Simulation summary

r2SCAN+rVV10 gives an epitaxial Re film lattice-matched in plane to bare cubic TaN(100) (remark: this method missed its lab check on wetting; depends on the slab's thickness, as the crystal is unstable; includes a change of the substrate itself; a soft, vacancy-free slab, unlike the real crystal) a layer 2 addition energy per atom, relative to the equilibrium bulk metal of -0.55 eV.

PBEsol ΔSCF on r2SCAN+rVV10 geometries predicts that a Si atom (bonded to H and 3 C, and to Hf of the surface) of intact adsorbed SiHMe3 on clean (001)-oriented monoclinic HfO2 surface (at a coverage of 0.95/nm²) (remark: its lab check passed, but had no case like this; the surface is metastable, as it has a lower form; at best metastable, as a reacted form is lower) has an E_B(Si 2p3/2) (adsorbate-free surface E_vac = 0, calibrated to one experimental line) of 106.31 eV.

harmonic transition-state theory on r2SCAN+rVV10//rev-vdW-DF2 gives the reaction Al(C2H5)3* → Al(C2H5)2* + C2H5* on Al/Ni-terminated NiAl(110) precovered with 3.0 (EtCp) per nm² (1.64 nm² cell) (remark: the same calculation in rev-vdW-DF2 missed its lab check on clean surfaces' barriers; it may split as it lands; may be too fast, as any rise to the separated fragments isn't counted) a log10 k_fwd (s⁻¹) at 200 °C of -7.5, a log10 k_fwd (s⁻¹) at 300 °C of -4.4 and a log10 k_fwd (s⁻¹) at 400 °C of -2.1.

r²SCAN gives the N–Si complex (NO–SiHf) in hafnon (hafnium(IV) silicate) (q = +1) a QTAIM charge of a single Si atom 1.4 Å away from the defect centre of 3.19 e, a QTAIM charge of a single O atom 2.0 Å away from the defect centre of -1.07 e, a QTAIM charge of a single O atom 2.1 Å away from the defect centre of -1.56 e, a QTAIM charge of a single Si atom 2.2 Å away from the defect centre of 3.14 e, a mean Bader charge on 2 O atoms at 2.3 Å from the defect centre of -1.57 e and a q_Bader(O) for one atom 2.8 Å from the defect center (lower of 2 distinct values at this distance) of -1.58 e.

optB88-vdW//rev-vdW-DF2 predicts that ring adsorbate cyclo[CH2CH2CH2CHCH2CH2CHCH] on η2-CuAl(001) (Al/Cu-terminated, b < c < a) (remark: the same calculation in rev-vdW-DF2 missed its lab check) has a formation energy ΔE_f with respect to gaseous CH4 and H2 of 5.92 eV.

DD-RSH-CAM gives Sn substituting for Ba (SnBa) in rhombohedral barium titanium oxide (R3m) a transition level ε(0/2+) measured from the VBM of 2.44 eV and a transition level ε(0/2+) measured down from the CBM of 2.75 eV.

transition-state theory on HSE06-D3(BJ)//r2SCAN+rVV10 with a ωB97M-V cluster correction predicts that the etch step (*C)3Si• + C2F6(g) → (*C)3SiF + CF3(CF2)(g) (the dangling bond taking F from C2F6) on 4H-SiC(0001), with one H on each top Si atom (0.98 nm² cell) (remark: r2SCAN+rVV10 missed its lab check on barriers; on the hexagonally stacked one of this polytype's two terraces; semilocal DFT tends to lower or remove radicals' barriers) has a base-10 logarithm of the reaction rate in s⁻¹ per unoccupied site, starting from the gaseous reactant at 1 Torr and 25 °C of -15.3, a base-10 logarithm of the reaction rate in s⁻¹ per unoccupied site, starting from the gaseous reactant at 1 Torr and 250 °C of -7.8, a base-10 logarithm of the reaction rate in s⁻¹ per unoccupied site, starting from the gaseous reactant at 1 Torr and 600 °C of -3.6, a log10 of the rate constant in s⁻¹ for passage from the adsorbed state through the TS at 25 °C of -6.5 and a log10 of the rate constant in s⁻¹ for passage from the adsorbed state through the TS at 250 °C of 1.7.

r²SCAN gives the Σ5 (210)[001] symmetric tilt coincidence-site-lattice boundary in CsCl-type RuAl with Ti occupying the Ru site (Ru substitutional site, 0.5 Å off the boundary plane, 1 solute/1.19 nm²) (remark: not checked against measurements) an E_seg vs. substitutional solute in bulk RuAl (E_seg < 0: segregation favored) of -0.63 eV.